Simulation summary

At the HISS+SOC level, ZrTiZn in I4mm shows a calculated bandgap energy of 0.00 eV. According to EAM (force field), Pt₃Cu₅ in R3̄m has a polycrystalline shear modulus in the Voigt-Reuss-Hill approximation of 47.21 GPa, an isotropic Young's modulus in the Voigt–Reuss–Hill (VRH) scheme of 129.7 GPa, a second-order elastic constant C11 of 260.9 GPa, a second-order elastic constant C12 of 143.7 GPa, a second-order elastic constant C13 of 114.9 GPa and a second-order elastic constant C33 of 266.0 GPa. According to DFT (LDA), C15 NbCr₂ in Fd3̄m (under biaxial strain of +1.5% in the (001) plane) has a wavenumber of the lowest-lying optical phonon at the Brillouin zone centre (negative if imaginary) of 191.8 cm⁻¹. According to revTPSS, LiZrRhSn in F4̄3m (under biaxial strain of -1.5% in the (001) plane) has a calculated lowest direct bandgap of 1.721 eV. At the optB88-vdW level, Sc₄In₂AsTe in Cmmm shows a near-Fermi-level density of states (DOS, window half-width ≈ 0.2 eV) of 0.690 states/eV per atom. According to r²SCAN+rVV10, Y₂In₂AlN₅ in R3̄m has a heat of formation of -1.00 eV per atom. At the r²SCAN+D3(BJ)-ATM level, Sc₃GaSi₂ in Immm shows an average volume per atom of 18.4 A^3/atom. According to HISS, Pb₃Sn₂S₄Se in R3m (under biaxial strain of -1.6% in the (0001) plane) has a calculated lowest direct bandgap of 0.375 eV.